Calculated properties

According to PET-OMat-S (machine-learned potential), VPd7 (space group Fm-3m) (remark: without LO-TO splitting) has a highest-frequency Γ mode without LO–TO splitting of 227 cm^-1.

According to PET-OMAD-S+D3(BJ) (machine-learned potential), Zr2N2Se (space group P6_3/mmc) ((0001)-plane biaxial strain: -1%) (remark: without LO-TO splitting) has a highest-frequency Γ mode without LO–TO splitting of 614 cm^-1.

At the PET-OMAD-S (machine-learned potential) level, hcp Ba (space group P63/mmc) (started as hcp) (remark: without LO-TO splitting) shows a highest-frequency Γ mode without LO–TO splitting of 68 cm^-1.

According to DFT-HSE06, Pb3CdSnS5 (space group R3m) (+1% strain along the [0001] axis, no transverse cell relaxation) (remark: without LO-TO splitting) has a highest-frequency Γ mode without LO–TO splitting of 245 cm^-1.

At the DFT-r2SCAN level, γ-TiCu ((100)-plane biaxial strain: -2.4%) (remark: without LO-TO splitting) shows a highest-frequency Γ mode without LO–TO splitting of 322 cm^-1.

At the DFT (LDA) level, K2H2Te (space group C2/c) (remark: without LO-TO splitting) shows a highest-frequency Γ mode without LO–TO splitting of 4095 cm^-1.

According to DFT-HSE06, HgZn4SeTe4 (space group Cm) (remark: without LO-TO splitting) has a highest-frequency Γ mode without LO–TO splitting of 204 cm^-1.

According to DFT-PBEsol, Pb2ZnSe3 (space group Cc) (keeping the Cd2ZnSe3 lattice) (remark: without LO-TO splitting) has a highest-frequency Γ mode without LO–TO splitting of 256 cm^-1.

According to DFT-r2SCAN, Ag3TaSSe3 (space group R3m) ((0001)-plane biaxial strain: -1.5%) (remark: without LO-TO splitting) has a highest-frequency Γ mode without LO–TO splitting of 385 cm^-1.

At the DFT-r2SCAN level, MgCd3S4 (space group P-43m) (-0.8% biaxial strain in the (001) plane) (remark: without LO-TO splitting) shows a highest-frequency Γ mode without LO–TO splitting of 336 cm^-1.

At the DFT-HSE06 level, Cu2Al3 (space group P-3m1) (+1% uniaxial strain along [11-20]) (remark: without LO-TO splitting) shows a highest-frequency Γ mode without LO–TO splitting of 347 cm^-1.

At the rVV10 level, SnW4S3Se7 (space group P3m1) (keeping the SnPt4S3Se7 lattice) (remark: without LO-TO splitting) shows a highest-frequency Γ mode without LO–TO splitting of 278 cm^-1.